Computed values

With r2SCAN+rVV10, we obtain for one Cl2 molecule in amorphous GeS2 (at one cell's bottleneck, in a ring of 9 Ge and 9 S atoms, centred 2.16 Å from the nearest atom of the undisturbed glass, closest contact Cl to S 3.08 Å, at the transition state) (remark: a learned potential made the glass; for the intact gas, which may also react with the glass; one of the path's saddles is unconfirmed, so the barrier may be too low) a net Bader charge on the molecule of -0.05 e, a bond length of the molecule of 1.988 angstrom, a displacement of the most displaced atom of the amorphous host of 0.91 angstrom and a distortion energy of the glass matrix of 0.44 eV.